According to CCSD(T)//ωB97X-D3(BJ), dissociative electron ionisation of an isolated CHF₂CH₂ molecule giving neutral C₂H₃F, F⁺ and 2 outgoing electrons (parent molecule: 2,2-difluoroethyl radical) (remark: not checked against measurements) has a thermochemical threshold at 0 K of 19.55 eV.
According to DD-RSH-CAM, Ta_{Hf} in hafnon (HfSiO₄) (remark: this method missed its lab check on levels) has an emission bandwidth at 300 K for hole capture by a center of charge 0 of 0.74 eV.